| Formula | Case | Method | Remark | Distance from Ni to its nearest bonded Si neighbour [Å] | Longest Ni–Si bond [Å] | Ni–I bond length to the adsorbate [Å] | Ni–Hf bond length to the adsorbate [Å] |
|---|---|---|---|---|---|---|---|
| bare NiSi(010), in the setting Pnma, whose b is the shortest axis | surface Ni atom (bonded to 4 Si, and to I and Hf of the adsorbate; 0.3 Å above the adsorbate-free surface's top heavy atom) beside intact adsorbed HfI4, coverage 0.89 per nm² | r2SCAN+rVV10 | the thin slab distorts; the surface is metastable, as it has a lower form; partly dissociated, with a bond stretched by over 18%; at best metastable, as a reacted form is lower | 2.27 | 2.36 | 2.62 | 2.80 |